Computed values

With DFT (r2SCAN), we obtain for CrPdP (space group #189) a calculated bandgap of 0.00 eV. Calculations on a (10-10) slab of Zr2V3Ru (space group #194) (9.0 Å film) with hybrid DFT (HSE06) yield a calculated bandgap of 0.00 eV. With r²SCAN+D3(BJ), we obtain for a (10-10) slab of Au2Cu (space group #189) (19.5 Å film) a calculated bandgap of 0.00 eV. With vdW-DF, we obtain for a film with its surfaces parallel to the (001) planes of CoNi (about 8 Å thick ({10-11} on the underlying hexagonal axes), with Ir for the outermost Co) a calculated bandgap of 0.00 eV. Calculations on TaRu2In (space group P4/mmm) with r²SCAN+rVV10 yield a calculated bandgap of 0.00 eV. Calculations on the (100) surface of Y2Cu2O5 (space group C2/m) (17.2 Å film) with hybrid DFT (HSE06) yield a calculated bandgap of 0.00 eV. With r²SCAN+SOC, we obtain for a (001) slab of Y2Pt6Si (space group #12) (11.7 Å film) a calculated bandgap of 0.00 eV. With SOGGA, we obtain for a (100) slab of Cs2TlCl5 (space group #107) (19.3 Å film) a calculated bandgap of 2.45 eV. With hybrid DFT (HSE06), we obtain for the (010) surface of Pt3Ni2Al (space group Cmmm) (11.6 Å film) a calculated bandgap of 0.00 eV. Calculations on BaSrCd2Sb2Br2 (space group #10) with DFT (r2SCAN) yield a calculated bandgap of 0.59 eV. With BEEF-vdW, we obtain for the (10-11) surface of Au6Cu7 (space group R-3m) (12.6 Å film) a calculated bandgap of 0.00 eV. Calculations on a (11-20) slab of Ba2CuZn (space group #160) (4.5 Å film) with hybrid DFT (HSE06) yield a calculated bandgap of 0.00 eV.